DFT results

crystal, space group, case, functional, remark, result, expt.
InTiN2, P4/nmm, -, r2SCAN meta-GGA, -, computed band-gap energy 0.00 eV, -
monoclinic La₃Ag₃Al₂, "P2₁/m, no. 11", -, r2SCAN meta-GGA, -, atomic volume 25.4 Å^3/atom, -
tetragonal NbCu₄, "I4̄, no. 82", -, r2SCAN meta-GGA, -, calculated density 8.96 g/cc; signed distance to the hull of all other phases (positive above) 103 meV/atom; cohesive energy per atom 4.31 eV per atom; Fermi-level density of states 0.71 per eV per atom, -
trigonal Zr₂Mn₅Sn₃, "P3m1, no. 156", -, r2SCAN meta-GGA, the magnetic order is undecided, maximum local magnetic moment 3.59 μ_B; volume magnetization μ0M 0.14 T; Fermi-level spin polarization magnitude 4 %, -
GeTaSe4, Cmc21, -, r2SCAN+rVV10, -, formation enthalpy -0.54 eV per atom, -
tetragonal LiV₂O₂F₂, "I4₁md, no. 109", -, r2SCAN+U, -, atomic volume 11.2 Å^3/atom, -
trigonal Bi₄As₂Se₃, "P3̄m1, no. 164", -, rev-vdW-DF2, -, atomic volume 28.2 Å^3/atom, -
tetragonal lanthanum oxyselenide (La₂O₂Se), "I4/mmm, no. 139", -, r2SCAN+rVV10, -, K0 78 GPa, -
tetragonal B₂₆C, "P4̄2m, no. 111", -, SCAN, -, calculated density 2.52 g/cc; Fermi-level density of states 0.06 per eV per atom, -
trigonal MnScTi₄Se₁₂, "P3̄1m, no. 162", -, r2SCAN+rVV10, the magnetic order is undecided, maximum local magnetic moment 3.21 μ_B; volume magnetization μ0M 0.00 T; Fermi-level spin polarization magnitude 0.00 %; min(E_non-FM) − EFM -1 meV per magnetic atom, -
Li3Be2(PO4)F4, R3, -, r2SCAN meta-GGA, -, net spin moment 0.00 μB per atom, -
orthorhombic NiGeWO₆, "Pbcn, no. 60", -, r2SCAN+U, -, maximum local magnetic moment 1.65 μ_B; volume magnetization μ0M 0.00 T; min(E_non-FM) − EFM -6 meV per magnetic atom, -
cubic Ti₃VMn₂C, "Fd3̄m, no. 227", -, r2SCAN meta-GGA, -, formation enthalpy -0.41 eV per atom, -
monoclinic Bi₂ZrSnS₆, "P2₁/m, no. 11", -, r2SCAN+rVV10, -, computed min. direct gap 1.17 eV, -
L10 NiPd, "P4/mmm, no. 123", -, r2SCAN meta-GGA, -, atomic volume 12.9 Å^3/atom, -
monoclinic CaMnHf₂Se₆, "C2/m, no. 12", -, r2SCAN meta-GGA, -, formation enthalpy -1.56 eV per atom, -
trigonal Nb₄Mn₆BeZn, "P3̄m1, no. 164", -, r2SCAN meta-GGA, -, formation enthalpy -0.07 eV per atom, -
hexagonal TiMnGe, "P6̄2m, no. 189", "double counting: fixed, bands: pbesol, kelvin: 600", "PBEsol+DMFT at 600 K with a fixed double counting, paramagnetic", -, energy gap from paramagnetic DMFT 0.0 eV; maximum single-axis long-lived local moment of the paramagnetic phase from DMFT 2.10 μ_B; maximum root-mean-square z component of the instantaneous local moment in DMFT 2.77 μ_B, -
orthorhombic Hf₂Mn₄Zn₃C₃, "Cmcm, no. 63", "double counting: fixed, bands: r2scan, kelvin: 600", r2SCAN+DMFT at 600 K with a fixed double counting, -, "magnetic-ion character at the poorer band edge in DMFT, set to 0 if gapless or if a wide band determines the gap 0.00 %", -
orthorhombic potassium fluoride (KF), "Amm2, no. 38", -, r2SCAN meta-GGA, -, net spin moment 0.00 μB per atom, -
monoclinic RhZrTe₄, "P2/m, no. 10", -, r2SCAN+rVV10, -, calculated density 7.00 g/cc; cohesive energy per atom 4.25 eV per atom; Fermi-level density of states 0.473 per eV per atom, -
rock-salt LaP, Fm-3m, no spin, r2SCAN meta-GGA, -, calculated density 5.04 g/cc; cohesive energy per atom 5.48 eV per atom, "LaP (Fm-3m): cohesive energy = 1050 kJ/mol (heats of formation); LaP (cubic, Fm-3m): density = 5.18 g/cm³"
trigonal Fe₂Pd₃CuAl₆, "P3̄m1, no. 164", -, DFT (PBEsol), -, computed band-gap energy 0.00 eV, -
monoclinic SrCoO₂F, "P2₁, no. 4", -, r2SCAN+U, -, formation enthalpy -2.53 eV per atom, -
monoclinic Cs₉(CN)₂Cl₇, "Cm, no. 8", -, r2SCAN meta-GGA, -, calculated density 3.80 g/cc; cohesive energy per atom 3.68 eV per atom, -
MnNbP2O6, P-6c2, -, r2SCAN+U+rVV10, -, calculated density 4.34 g/cc; signed distance to the hull of all other phases (positive above) 331 meV/atom, -
monoclinic NbV₇O₈, "C2/m, no. 12", -, r2SCAN+U, -, K0 184 GPa, -
orthorhombic Zr₃PtB₃, "Cmcm, no. 63", -, r2SCAN meta-GGA, the magnetic order is undecided, maximum local magnetic moment 0.14 μ_B; volume magnetization μ0M 0.01 T; Fermi-level spin polarization magnitude 3 %; min(E_non-FM) − EFM 3 meV per magnetic atom, -
monoclinic Ge₃WN₆, "P2₁/m, no. 11", -, r2SCAN meta-GGA, -, net spin moment 0.00 μB per atom, -
rhombohedral Y₆O₆Te₂ClF, "R3m, no. 160", -, r2SCAN+rVV10, -, net spin moment 0.00 μB per atom, -
tetragonal Nb₄CrC₄(100) slab, "I4/m, no. 87", -, r2SCAN meta-GGA, -, workfunction 3.81 eV, -
Cu2Au4O3, Amm2, -, r2SCAN meta-GGA, the magnetic order is undecided, net spin moment 0.06 μB per atom, -